[DFT-PBEsol] Ge₄HfPt₄Zr₂ (space group Immm, No. 71): E_form = -0.81 eV per atom
[SG4] BeHg₃S₂Te₂ (space group R3m, No. 160): E_form = -0.17 eV per atom
[DFT-HSE06] Cu₂HfRh₄Si (space group P4/mmm, No. 123): E_form = -0.77 eV per atom
[N12] AlBiCu₂Se₄ (space group I-42m, No. 121): E_form = -0.33 eV per atom
[DFT-r2SCAN] Cs2BaCd2Se4 (space group C2/m): E_form = -1.39 eV per atom
[DFT-r2SCAN] ordered In₂.₅Al₀.₅N₂Sb (space group Pmm2, No. 25): E_form = -0.02 eV per atom
[PET-OMAD-S (machine-learned potential)] Ca2Ir4ZnSn3 (space group P-4m2): E_form = -0.39 eV per atom
[PET-OMat-S (machine-learned potential)] MoSe₆Zr₃ (space group R-3, No. 148): E_form = -1.13 eV per atom
[MACE-MPA-0 (machine-learned potential)] CsS₂Y (space group R-3m, No. 166): E_form = -1.84 eV per atom
[DFT-PBEsol] Li2ZnGeS4 (space group Ama2): E_form = -0.89 eV per atom
[SevenNet-l3i5 (machine-learned potential)] CrPt12Sn3 (space group P4/mmm): E_form = -0.36 eV per atom
[DFT-PBEsol] ordered Na₀.₇₅Li₀.₂₅GaC (space group P-6m2, No. 187): E_form = 0.36 eV per atom
[DFT-PBEsol] InGaAl2Sb4 (space group P222): E_form = 0.02 eV per atom
[DFT-HSE06] GeMg₃Sc₂ (space group Pm, No. 6) (remark: doubtful: it includes the strain energy of another functional's geometry): E_form = -0.17 eV per atom
[MACE-MPA-0 (machine-learned potential)] AgAlScZn (space group F-43m, No. 216): E_form = -0.32 eV per atom
[DFT-r2SCAN] Hg4SnSe2Te3 (space group R3m): E_form = -0.13 eV per atom
[MACE-MPA-0 (machine-learned potential)] Ir₃Si₄ (space group R-3m, No. 166): E_form = -0.52 eV per atom
[DFT (LDA)] Ga₂In (space group I4/mmm, No. 139) (remark: doubtful: it includes the strain energy of another functional's geometry): E_form = 0.06 eV per atom
[DFT (LDA)] ordered AlSe₀.₇₅S₀.₂₅ (space group P3m1, No. 156) (remark: doubtful: it includes the strain energy of another functional's geometry): E_form = -0.74 eV per atom
[r²SCAN+rVV10] Al₄As₆BIn (space group Cm, No. 8) (remark: doubtful: it includes the strain energy of another functional's geometry): E_form = -0.34 eV per atom
[DFT-PBEsol] Co₄Ga₂MgNb (space group P4/mmm, No. 123): E_form = -0.27 eV per atom
[DFT-PBEsol] GaInLa (space group P6₃/mmc, No. 194): E_form = -0.58 eV per atom
[vdW-DF3-opt2] MgIn2SnAs4 (space group Aem2) (remark: doubtful: it includes the strain energy of another functional's geometry): E_form = -0.24 eV per atom
[DFT-r2SCAN] As₂Hf (space group Pnma, No. 62): E_form = -0.86 eV per atom
[DFT-HSE06] hexagonal WC (space group P-6m2) (remark: doubtful: it includes the strain energy of another functional's geometry): E_form = -0.20 eV per atom [experiment: formation enthalpy -41 kJ/mol (simple hexagonal metal sublattice, 298 K)]
[SOGGA11] W4VB6 (space group Cmmm): E_form = -0.38 eV per atom
[mBEEF] Al₄CN₂Se (space group I-42m, No. 121): E_form = -0.89 eV per atom
[r²SCAN+rVV10] ordered Cs₂PdTe₁.₅Se₀.₅ (space group Cmc2₁, No. 36), Cm ordering, 50% unlike pairs: E_form = -1.00 eV per atom
[LAK] Ba₆Bi₂K₃O₃Sb (space group C2/m, No. 12) (remark: doubtful: it includes the strain energy of another functional's geometry): E_form = -1.62 eV per atom
[PET-OMat-S (machine-learned potential)] In₂LaPdPt (space group P4/nmm, No. 129): E_form = -0.72 eV per atom
[DFT-r2SCAN] Al₂GeMnO₆ (space group R3, No. 146): E_form = -2.55 eV per atom
[DFT-HSE06] SrAg2SnSe4 (space group I-42m) (remark: doubtful: it includes the strain energy of another functional's geometry): E_form = -0.80 eV per atom